First-principles data

In₃Sc₂YS₆ in C2/m, no. 12, cell parameters taken from YSc₂In₃Se₆ by B1WC => calculated direct gap E_g,dir 1.971 eV
CdMg₅Te₆ in P31m, no. 157 by M05-2X => calculated direct gap E_g,dir 5.173 eV
Cd₄S₂SeTe in P3m1, no. 156 by M11 => calculated direct gap E_g,dir 5.251 eV
Cs₄Br₂IClF₄ in Amm2, no. 38 by HSE06 => calculated direct gap E_g,dir 3.787 eV
Sn₂Pb₂SeTe₃ in R3m, no. 160, biaxially strained by -1% in the (0001) plane by r²SCAN => calculated direct gap E_g,dir 0.596 eV
Ta3N5 in Cmcm by HSE06 => calculated direct gap E_g,dir 2.450 eV
CaNa₂GeCl₆ in R3, no. 146, under 2 GPa by r²SCAN => calculated direct gap E_g,dir 4.434 eV
CO₂ in R3̄c, no. 167, under 1 GPa by HISS => calculated direct gap E_g,dir 9.730 eV